DFT results

Calculations on the reaction CH3CH2I* → C2H5* + I* on Mo(110) precovered with 1.7 C6H6 per nm² (1.75 nm² cell) with r2SCAN+rVV10//rev-vdW-DF2 (remark: the same calculation in rev-vdW-DF2 missed its lab check on clean surfaces' barriers; further bonds break past the saddle; the top lies below the separated reactants or products) yield an activation energy (Ea) relative to the adsorbed reactant state of -0.02 eV and a reverse barrier referenced to the products adsorbed separately of 2.28 eV.
With r2SCAN+rVV10, we obtain for Fe_6 on bare Si(100)-p(2×2) featuring buckled surface dimers, no passivation (lowest-energy geometry found, no chemical reaction with the support) (remark: this method missed its lab check; an atom lies within the surface; the lowest form lies wholly beneath the top layer; a larger cell may hold a lower, longer shape; its magnetic state differs between methods; the flat form isn't level) a formation energy per metal atom (reference: bulk metal) of 0.71 eV and a mean adsorption energy per atom relative to free atoms (positive = exothermic) of 4.17 eV.
With r2SCAN with HSE06 band edges, we obtain for Ce on the Ga site (CeGa) in Al₇GaN₈ (Cm) (ordered alloy) (remark: such peaks were too low in GaN; not checked against measurements) a vertical emission energy for radiative hole capture by the 0 state of 2.37 eV.
Calculations on interstitial O near the interface of amorphous SiO2 on amorphous InGaZnO4 (3.7 Å into the amorphous InGaZnO4 from interface 1, bonded to 1 O at charge +2, bonded to 2 Ga + 1 In at charge -2) with HSE06 (remark: one site in one model; its depth differs with its charge) yield a net spin polarization N↑ − N↓ in charge state -2 of 0.00 μ_B, an O–Ga bond length, the shortest bond of the O atom, in charge state -2 of 1.776 angstrom and a net atomic charge on the O atom from IAO population analysis, charge state -2 of -0.79 e.
Calculations on an O atom (bonded to 4 Zn; 3.65 Å from the defect) at an O vacancy (charge +2; the missing O was bonded to 4 Zn; nearest metals Zn at 1.9 Å, Zn at 2.1 Å, Zn at 2.4 Å, Zn at 3.0 Å and Zn at 3.3 Å) in amorphous Ga-Zn oxide (Ga:Zn = 1:2) with LAK on r2SCAN geometries (remark: such values missed their lab check; a learned potential made the glass) yield a ¹⁷O quadrupolar coupling constant C_Q of 1.80 MHz.
With HSE06 ΔSCF on r2SCAN+rVV10 geometries, we obtain for a C atom (bonded to 3 H and C; one of 2 alike) of intact adsorbed iPrOH on fluorine-terminated m-HfO₂(001) with a bridging F density of 7.6 nm⁻² (at a coverage of 0.95/nm²) (remark: not checked against measurements; one of several forms of this termination; the surface is metastable, as it has a lower form) a C 1s chemical shift with respect to C bonded to 3 H and C in isopropyl alcohol vapor, averaged over 2 atoms of -0.07 eV.
Calculations on the reaction AlH(CH3)2* → AlH(CH3)* + CH3* on Al-terminated γ-TiAl(110) precovered with 3.7 CH3CH(CH3)O per nm² (in-plane cell area 1.37 nm²) with r2SCAN+rVV10//rev-vdW-DF2 (remark: the same calculation in rev-vdW-DF2 missed its lab check on clean surfaces' barriers; an adsorbed state may be short-lived; the layer rearranges into a higher form than its reference, and a lower one may exist; the search may have missed a lower arrangement of the layer; the barrier may be far too high, as the top wasn't joined to the reactant; no saddle, as the path falls straight to the products; the slab's lower magnetic state isn't used; further bonds break past the saddle) yield an Ea along the proposed path (from the adsorbed reactant) of 0.83 eV.
Calculations on the reaction Al(dmae)* + 2 F* → Al vacancy + AlF2(dmae)(g) (dmae = 2-dimethylaminoethoxide) at a top Al atom (originally bonded to 3 F and 3 O) on fluorinated α-Al₂O₃ (0001) surface with an F coverage of 10.2 nm⁻² (restructured surface, 1.37 nm² supercell) with RPBE//r2SCAN+rVV10 (remark: not checked against measurements; the surface has many rebuilt forms, and lower ones may exist) yield an energy required for desorption of the etch product of 3.39 eV.